Computed values

HSE06 hybrid DFT run on trigonal RuLaSbO₆ [P312], (112̄0) slab, 5.3-Å-thick slab finished: ⟨d_NN⟩ = 1.884 Å, vertical distance between the film's topmost and bottommost nuclei = 4.665 Å, shortest interatomic distance d_min = 1.716 Å
r2SCAN meta-GGA run on rhombohedral CoLa₂Ba [R3̄m], (112̄0) slab, 6.0-Å-thick slab finished: ⟨d_NN⟩ = 2.837 Å, vertical distance between the film's topmost and bottommost nuclei = 5.381 Å, shortest interatomic distance d_min = 2.207 Å
r2SCAN meta-GGA run on hexagonal ZnCuBa₂ [P6₃/mmc], (101̄0) slab, 11.6-Å-thick slab finished: ⟨d_NN⟩ = 2.917 Å, vertical distance between the film's topmost and bottommost nuclei = 10.20 Å, shortest interatomic distance d_min = 2.502 Å
HSE06+D3 run on monoclinic Bi₂SSeI₂ [Pm], two-dimensional crystal, 3L finished: ⟨d_NN⟩ = 2.872 Å, vertical height h between the lowest and highest atoms = 17.76 Å, mean interlayer distance = 6.932 Å
r2SCAN meta-GGA run on Hf3TiIn [Cmcm], (001) surface, 8.7 Å film finished: ⟨d_NN⟩ = 2.923 Å, vertical distance between the film's topmost and bottommost nuclei = 6.787 Å, shortest interatomic distance d_min = 2.760 Å
r2SCAN meta-GGA run on tetragonal NbZrO₄ [I4₁md], (110) slab, 4.8-Å-thick slab finished: ⟨d_NN⟩ = 1.913 Å, vertical distance between the film's topmost and bottommost nuclei = 4.575 Å, shortest interatomic distance d_min = 1.876 Å
r2SCAN meta-GGA run on TiNiCu2 [P21/m], (010) surface, 5.6 Å film finished: ⟨d_NN⟩ = 2.405 Å, vertical distance between the film's topmost and bottommost nuclei = 3.856 Å, shortest interatomic distance d_min = 2.296 Å
r2SCAN meta-GGA run on orthorhombic AlTi₂O₅ [Cmcm], (001) slab, 19.3-Å-thick slab finished: ⟨d_NN⟩ = 1.864 Å, vertical distance between the film's topmost and bottommost nuclei = 17.27 Å, shortest interatomic distance d_min = 1.719 Å
r2SCAN+rVV10 run on monoclinic Ge₃S₂I₂ [C2/m], two-dimensional crystal, 2L finished: ⟨d_NN⟩ = 2.579 Å, vertical height h between the lowest and highest atoms = 13.38 Å, mean interlayer distance = 7.840 Å
r2SCAN meta-GGA run on La3GaO [C2/m], (010) surface, 8.7 Å film finished: ⟨d_NN⟩ = 2.557 Å, vertical distance between the film's topmost and bottommost nuclei = 6.931 Å, shortest interatomic distance d_min = 2.253 Å
DFT (PBEsol) run on CuAu₃Hf₂, (110)-oriented film, t ≈ 7 Å, outermost Au atoms replaced with Ag finished: ⟨d_NN⟩ = 2.772 Å, vertical height h between the lowest and highest atoms = 5.132 Å, nearest-neighbour separation between a substitutional atom and the host film = 2.763 Å
HSE06 hybrid DFT run on tetragonal Cu₂MgGeSe₄ [I4̄2m], (100) slab, 8.6-Å-thick slab finished: ⟨d_NN⟩ = 2.342 Å, vertical distance between the film's topmost and bottommost nuclei = 8.766 Å, shortest interatomic distance d_min = 2.251 Å